We ran r2SCAN meta-GGA on ScPt (space group Cmcm, #63) and found that its density is 10.72 g/cm³, its energy above competing phases is 37 meV/atom, its cohesive energy is 6.14 eV/atom and its states at Fermi level is 0.71 per eV per atom.
We ran phonons at Γ and the response to a field (r2SCAN+rVV10) on ZrSe₂ (space group P3̄m1, #164) and found that its static permittivity, as AMSET was given it is 40.1 and its polar phonon's effective energy is 30 meV.